With r2SCAN+rVV10, we obtain for C14H22O8P2S2 (P-1) a n(O 2p) per atom summed over filled states of 5.0, a VBM-referenced center of mass of the occupied O 2p partial DOS of -3.73 eV, a n(S 3p) per atom summed over filled states of 2.7 and a VBM-referenced center of mass of the occupied S 3p partial DOS of -4.46 eV.
With r2SCAN+rVV10, we obtain for rhombohedral Ba$_3$LuYS$_6$ (R$\bar{3}$c, No. 167) a n(S 3p) per atom summed over filled states of 5.1 and a VBM-referenced center of mass of the occupied S 3p partial DOS of -1.45 eV.
Calculations on orthorhombic Sr$_2$InAlS$_5$ (Cmc2$_1$, No. 36) with r²SCAN yield a K$_0$ of 51 GPa.
Calculations on hexagonal SmGa$_2$ (P6/mmm, No. 191) with r²SCAN yield a principal EFG component V$_{zz}$ at the Ga site of 0.51 ×10²¹ V/m², a quadrupole asymmetry parameter for gallium of 0.00, an absolute value of the nuclear quadrupole coupling constant of gallium of 2.09 MHz and a highest NQR transition frequency for Ga of 1.05 MHz.